Computed values

PET-OMat-S+D3(BJ) (machine-learned potential) predicts that VMg2Br6 (C2/m, #12) has a G_H of 12.36 GPa, a Young's modulus (Voigt–Reuss–Hill average) of 31.53 GPa and a Poisson's ratio ν_H in the Hill approximation of 0.276.
PET-OMat-S (machine-learned potential) predicts that PtNiV3 (Cmcm, #63) has a G_H of 48.44 GPa, a Young's modulus (Voigt–Reuss–Hill average) of 134.8 GPa, a highest Gamma-point phonon wavenumber of the calculated cell of 309.5 cm^-1, a Poisson's ratio ν_H in the Hill approximation of 0.392, an isotropic aggregate V_P of 5.153 km s⁻¹ and a polycrystalline shear wave velocity of 2.176 km s⁻¹.